Task: estimate the PBEsol result for hcp copper (+2.4% biaxial (112̄0) strain at constant perpendicular cell length).
Answer: lowest zone-center optical phonon frequency (negative if imaginary) 98.77 cm^-1

Task: estimate the MACE-MPA-0 (machine-learned potential) result for Al₂YLaO₆ [Imm2, orthorhombic].
Answer: lowest zone-center optical phonon frequency (negative if imaginary) 49.93 cm^-1

Task: estimate the LDA result for L10 NiFe [P4/mmm] (+1.5% uniaxial strain along [001]).
Answer: lowest zone-center optical phonon frequency (negative if imaginary) 209.0 cm^-1

Task: estimate the SevenNet-0 (machine-learned potential) result for Sn₆S₅Se [P2/m, monoclinic].
Answer: lowest zone-center optical phonon frequency (negative if imaginary) -97.40 cm^-1

Task: estimate the PET-OMat-S (machine-learned potential) result for Zr2VCo3Si3 [Amm2].
Answer: lowest zone-center optical phonon frequency (negative if imaginary) 110.7 cm^-1

Q: What does PET-OMAD-S (machine-learned potential) give for Ba₂SbI [P4/mmm, tetragonal] (under biaxial strain of +0.8% in the (001) plane)?
A: The lowest zone-center optical phonon frequency (negative if imaginary) is 30.54 cm^-1.

Q: What does PBEsol give for GaAl3As3Bi [R3m]?
A: The lowest zone-center optical phonon frequency (negative if imaginary) is 32.43 cm^-1.

Task: estimate the SevenNet-l3i5 (machine-learned potential) result for ZrHf3O8 [Cm].
Answer: lowest zone-center optical phonon frequency (negative if imaginary) 79.90 cm^-1

Q: What does PBEsol give for ordered Ta₀.₅Nb₀.₅Ir [P4/mmm, tetragonal]?
A: The lowest zone-center optical phonon frequency (negative if imaginary) is 91.71 cm^-1.

Q: What does PBE+D3(BJ) give for lithium formate monohydrate (LiCH₃O₃) (under biaxial strain of -1% in the (001) plane)?
A: The lowest zone-center optical phonon frequency (negative if imaginary) is 51.12 cm^-1.

Q: What does LDA give for MoZrS₄ [P6̄m2, hexagonal] (under biaxial strain of -2.4% in the (0001) plane)?
A: The lowest zone-center optical phonon frequency (negative if imaginary) is 26.01 cm^-1.

Task: estimate the SevenNet-0 (machine-learned potential) result for CaF2-type Ga₂Pt (under biaxial strain of -0.8% in the (001) plane).
Answer: lowest zone-center optical phonon frequency (negative if imaginary) 131.3 cm^-1